* Ta((CH3)3CN)(N(CH3)2)(NH2) adsorbed on N-terminated ε-TaN(10-11): optB88-vdW//rev-vdW-DF2 (remark: the same calculation in rev-vdW-DF2 missed its lab check) formation energy (against Ta(s), CH4(g), NH3(g) and H2(g)) -0.55 eV
* interstitial F in amorphous In-Ga oxide (In:Ga = 1:5), mean over sites, Fermi level at the conduction band minimum, against ½F2: DD-PBE0 (remark: a learned potential made the glass; not checked against measurements) formation energy (charge -1) -3.86 eV
* Al(N(CH3)2)(acac) adsorbed on Al-terminated RuAl(100), acac: acetylacetonate: optB88-vdW//rev-vdW-DF2 (remark: the same calculation in rev-vdW-DF2 missed its lab check) formation energy (against Al(s), CH4(g), H2O(g), NH3(g) and H2(g)) 2.02 eV
* Mo(cyclo[CCHCHCHCHCH]) adsorbed on Si-terminated tetragonal MoSi2(112) precovered with 9.7 Si per nm², slab cell with a surface area of 1.24 nm²: rev-vdW-DF2 (remark: this method missed its lab check on clean surfaces; the surface itself rearranges; the layer rearranges into a lower form than its reference) formation energy (against Mo(s), CH4(g) and H2(g)) 5.45 eV
* CHNH<sub>2</sub>/Mo(111): RPBE//rev-vdW-DF2 (remark: the same calculation in rev-vdW-DF2 missed its lab check) formation energy (against CH4(g), NH3(g) and H2(g)) 1.42 eV
* RuO(dmpd) adsorbed on Ru(10-15), dmpd: 2,4-dimethylpentadienyl: r2SCAN+rVV10//rev-vdW-DF2 (remark: the same calculation in rev-vdW-DF2 missed its lab check) formation energy (against Ru(s), CH4(g), H2O(g) and H2(g)) 4.07 eV
* O_i in amorphous InGaZnO<sub>4</sub>, at a site where it rests at charge 0 as a peroxide ion, with O bonded to In at 2.22 Å, and O bonded to Ga at 1.92 Å, Ga at 2.08 Å, In at 2.39 Å, Fermi level at the conduction band minimum, against ½O2: HSE06 (remark: a learned potential made the glass; not checked against measurements, and a related check on crystals missed; a single hole may be bound too weakly; one site in one model; includes a lasting rearrangement of the glass) formation energy (charge -1) 0.27 eV
* atomic P adsorbed on Si-terminated MnP-type RhSi(011) (axes b < a < c): rev-vdW-DF2 (remark: this method missed its lab check) formation energy (against PH3(g) and H2(g)) -0.87 eV
* fluorine interstitial defect in amorphous In-Ga-Zn oxide of metal composition In:Ga:Zn = 2:1:3, average over sites, Fermi energy at the conduction band bottom, with respect to ½F<sub>2</sub>: r2SCAN (remark: a learned potential made the glass; not checked against measurements) formation energy (charge -1) -2.99 eV
* SiH2I adsorbed on Si/Ti-terminated C54-TiSi2(131) (axes a < b < c): r2SCAN+rVV10//rev-vdW-DF2 (remark: the same calculation in rev-vdW-DF2 missed its lab check) formation energy (against SiH4(g), HI(g) and H2(g)) -2.63 eV
* O-site N dopant in amorphous InGaZnO (In/Ga/Zn = 2/3/1), O site originally coordinated by two Ga (1.83, 1.87 Å) and one In (2.16 Å), Fermi level at the CBM, referenced to ½N<sub>2</sub> and ½O<sub>2</sub>: HSE06 (remark: a learned potential made the glass; not checked against measurements, and a related check on crystals missed; a single hole may be bound too weakly; one site in one model) formation energy (charge 0) 4.90 eV
* cyclo[CH<sub>2</sub>CH<sub>2</sub>CH<sub>2</sub>CHCH<sub>2</sub>CH<sub>2</sub>CHCH] on Si-terminated IrSi(011) (axes b < a < c): rev-vdW-DF2 (remark: this method missed its lab check) formation energy (against CH4(g) and H2(g)) 5.55 eV
* OSiO/Ir(211): optB88-vdW//rev-vdW-DF2 (remark: the same calculation in rev-vdW-DF2 missed its lab check) formation energy (against H2O(g), SiH4(g) and H2(g)) -2.69 eV
* a-In<sub>2</sub>O<sub>3</sub> + 1 H2O (incorporated molecularly or as 2 OH), at a site beside a void where it rests at charge 0 as two hydroxyls, with O bonded to In at 2.14 Å, In at 2.20 Å, and O bonded to In at 2.15 Å, In at 2.22 Å, In at 2.23 Å, Fermi level at the conduction band minimum, against water vapour: r2SCAN (remark: a learned potential made the glass; not checked against measurements, and a related check on crystals missed; without dispersion; one site in one model) formation energy (charge 0) -1.45 eV
* interstitial hydrogen near the interface between amorphous ZrO<sub>2</sub> and the underlying amorphous Al<sub>2</sub>O<sub>3</sub>, 2.2 Å from interface 1 in a-Al<sub>2</sub>O<sub>3</sub>, bonded to 1 O for q = +1 and to 1 Al for q = -1, E<sub>F</sub> at the VBM of a-ZrO<sub>2</sub>, relative to H<sub>2</sub> molecules: HSE06 (remark: one site in one model; the H stays a proton, with its electrons on the stack's own atoms; not checked against measurements) formation energy (charge 0) 1.03 eV
* adsorbed CH<sub>2</sub>NH<sub>2</sub> on Al-terminated Al<sub>3</sub>Ta(110): r2SCAN+rVV10//rev-vdW-DF2 (remark: the same calculation in rev-vdW-DF2 missed its lab check) formation energy (against CH4(g), NH3(g) and H2(g)) 0.40 eV